Compound  Space group  Functional  Volume [Å³ per atom]
ordered Mg0.25Hg0.75S0.5Te0.5  R3m, No. 160  DFT (LDA)  28.7
Ni-Zn compound NiZn5  R32, No. 155  DFT (r2SCAN)  13.0